Calculated properties

Calculations on Fe₂Pd₃Pt₃ (Fmmm, no. 69) with GAM (remark: not the ground state) yield a mixing energy relative to FePd₃ and FePt₃ in the Pm3̄m structure of 2.015 meV atom⁻¹.